Computed values

- beta-trisilicon tetranitride, silver in an interstitial position (Agᵢ), total spin moment of 1 μB in the 0 charge state and 0 μB in the -1 charge state: DD-r2SCAN (remark: such values missed their lab check) photon energy of vertical emission on electron capture at charge 0, if radiative 0.69 eV, vertical photoionization energy for electron emission from charge state -1 2.66 eV, vertical emission energy for radiative hole capture at charge state -1 4.29 eV, vertical hole photoionization energy of the defect in charge state 0 6.26 eV
- monoclinic hafnium(IV) oxide, substitutional arsenic impurity at the hafnium site (As_Hf), total spin moment of 1 μB in the 0 charge state and 0 μB in the -1 charge state: r²SCAN (remark: one charge is never the lowest (negative U); the host also self-traps holes; such energies were too low in their lab check) vertical emission energy for radiative hole capture at charge state -1 0.37 eV, vertical hole photoionization energy of the defect in charge state 0 2.30 eV